First-principles data

formula & space group & case & theory & result \\
\hline
arsenic tritelluride & R$\bar{3}$c & - & r2SCAN+rVV10 & electronic density of states near the Fermi level (within about 0.2 eV) 0.122 states/eV per atom \\
ZrTi3Si2 & Fmm2 & - & HSE06 & electronic density of states near the Fermi level (within about 0.2 eV) 0.299 states/eV per atom \\
Ge3 Nb2 Zr2 & C2/m & (001)-plane biaxial strain: +1.5% & HISS+SOC & electronic density of states near the Fermi level (within about 0.2 eV) 0.319 states/eV per atom \\
Co2 Cu3 Mo1 & P$\bar{6}$m2 & at the lattice parameters of MoRu$_{3}$Co$_{2}$ & PBEsol+SOC & electronic density of states near the Fermi level (within about 0.2 eV) 1.021 states/eV per atom; largest local magnetic moment (spin contribution) 1.713 Bohr magnetons; largest orbital moment magnitude on any atom 0.097 Bohr magnetons \\
TiHfIn & P4/nmm & on the lattice of ScHfIn & WC & electronic density of states near the Fermi level (within about 0.2 eV) 1.124 states/eV per atom \\
hafnium ditelluride & P6$_{3}$mc & - & r2SCAN+rVV10 & electronic density of states near the Fermi level (within about 0.2 eV) 0.193 states/eV per atom \\
indium monotelluride & Fm$\bar{3}$m & - & r2SCAN+rVV10 & electronic density of states near the Fermi level (within about 0.2 eV) 0.473 states/eV per atom; Fermi-surface average of v$_{F}$ 9.613 10⁵ m/s \\
In1 La2 Ni2 & P4/mbm & +3.6% equibiaxial strain in (100), other strain components zero & LDA & electronic density of states near the Fermi level (within about 0.2 eV) 0.733 states/eV per atom; energy difference ΔE with respect to the unstrained lattice 27.06 meV per atom; average in-plane normal stress (+ tensile, − compressive) 5.170 GPa \\